According to DFT (PBEsol), VNbTi2O8 (No. 8) (-2% biaxial strain in the (001) plane) has a net magnetic moment of 0.16 μB per atom.